Calculated properties

r2SCAN+D4 gives the S(Br) defect in trigonal Ba₂H₃Br [P3̄m1] (1 in 9) (remark: doubtful: the k-mesh, or the interpolation on it, may be too coarse) a total magnetic moment per cell of 0.490 μB and a largest local spin magnetic moment μ_spin of 0.052 μB.